Compound & Case & Functional & Remark & Result \\
\hline
H diffusion in bulk fcc Al & - & RPBE & the same calculation in r2SCAN missed its lab check & migration barrier of the interstitial H 0.18 eV \\
H atom migration along the coincidence-matched Rh(111)/TiN(111) heterointerface with N-terminated TiN & 16:13 surface unit cells, twist angle 13.9°, in-plane strain in TiN of -0.4% and -0.4% & DFT-r2SCAN & this method missed its lab check; an idealized interface & migration barrier of the interstitial H (along [-101]) 0.32 eV; migration barrier of the interstitial H (along [1-21]) 0.32 eV \\
hydrogen diffusing along a symmetric Σ3 (111)[1-10] tilt grain boundary in BCC molybdenum & - & DFT-r2SCAN & this method missed its lab check & migration barrier of the interstitial H (along [1-10]) 0.58 eV; migration barrier of the interstitial H (along [11-2]) 0.59 eV \\
H diffusion in bulk hcp Ru & - & DFT-PBEsol & the same calculation in r2SCAN missed its lab check & migration barrier of the interstitial H 0.58 eV \\